Computed values

Na3LuBr6 (P21/c) / r2SCAN+rVV10 / formation energy: -1.9 eV per atom
SrGa2Se4 (P4/nbm) / GGA-PBE / formation energy: -1.1 eV per atom
Lu4O4SeS (C2/c) / GGA-PBE / formation energy: -3.1 eV per atom
BaSrTe4 (I422), temperature: 300 / Boltzmann equation in PET-MAD (on a structure that the potential relaxed and DFT didn't) / mean lattice thermal conductivity at 300 K by the Boltzmann equation in a learned potential: 1.30 W/(m K) / lattice thermal conductivity in its best direction at 300 K by the Boltzmann equation in a learned potential: 1.30 W/(m K) / lattice thermal conductivity in its worst direction at 300 K by the Boltzmann equation in a learned potential: 1.20 W/(m K) / ratio of the best direction's lattice thermal conductivity to the worst's at 300 K by the Boltzmann equation in a learned potential: 1.09 / mean lattice thermal conductivity with one isotope of each element at 300 K by the Boltzmann equation in a learned potential: 1.30 W/(m K) / mean width of the phonons, as a share of their frequency, at 300 K by the Boltzmann equation in a learned potential: 2.4 %
Ni6SeO8 (Fm-3m) / r2SCAN+U / density: 6.20 g/cm³ / energy above competing phases: 167 meV/atom
SnGeSe2 (P21/m) / r2SCAN meta-GGA / density: 5.44 g/cm³ / energy above competing phases: 33 meV/atom / cohesive energy: 3.35 eV/atom
Na2ThSnS4 (P2/m) / r2SCAN meta-GGA / density: 4.43 g/cm³ / energy above competing phases: 46 meV/atom / cohesive energy: 4.41 eV/atom
CsZr2AsTe2 (P63/mmc), treated as non-magnetic / r2SCAN meta-GGA / formation energy: -1.2 eV per atom
TlOs2O4(PO4) (I4/mmm) / r2SCAN meta-GGA / volume: 15 Å³ per atom
Ba2Sr3Cl9 (C2) / r2SCAN meta-GGA / largest atomic moment: 0.05 μB
YTiOs (P4/nmm) / GGA-PBE / formation energy: -0.3 eV per atom
Na2SiO3 (Cmc21) / r2SCAN meta-GGA / bulk modulus: 69 GPa